Computed values

compound  symmetry  case  method  theoretical smallest direct gap [eV]
BaCaSnO₄  Cmcm, orthorhombic  same cell size and shape as BaSrSnO₄  DFT (PBEsol)  2.473
KH₂I  Pmmn, orthorhombic  -  HSE06 hybrid DFT  5.246
CdHfO3  R-3  -  DFT-LDA  3.068
Cs₂InGaH₄  Amm2, orthorhombic  -  DFT-LDA  0.938